Computed values

Crystal & Space group & System & Theory & Remark & Surface energy [J/m²] & measured \\
\hline
rubidium sulfide (Rb₂S₃) & Cmc2₁ & (100) surface plane, film thickness 3.8 Å & PET-OMAD-S (machine-learned potential) & - & 0.26 & - \\
(110) Si₂CGe surface & I4̄2d & film thickness 3.5 Å & SevenNet-0 (machine-learned potential) & - & 0.74 & - \\
(112̄0) Cd₃S₂Se surface & P3̄m1 & film thickness 7.7 Å & DFT-LDA & doubtful: it includes the strain energy of another functional's geometry & 0.71 & - \\
rock-salt ScN & Fm-3m & (001) surface, 8.9 Å film & PW91 & doubtful: it includes the strain energy of another functional's geometry & 1.14 & - \\
half-Heusler TiPtGe & F-43m & (110) surface, 8.4 Å film & DFT (PBEsol) & - & 2.15 & - \\
(100) Al₅P₄As surface & I4̄ & film thickness 4.4 Å & DFT (PBE) & - & 1.08 & - \\
monoclinic ZrO2 & P21/c & (001) surface, 10.4 Å film & DFT (PBEsol) & - & 1.52 & ZrO2 (monoclinic, P21/c): mean surface energy = 3.4 J/m² (surface enthalpy, anhydrous surface, averaged over facets, calorimetry on nanoparticles) \\
scandium aluminum nitride (ScAl₃N₄) & Cm & (010) surface plane, film thickness 8.0 Å & PET-OMat-S (machine-learned potential) & - & 1.71 & - \\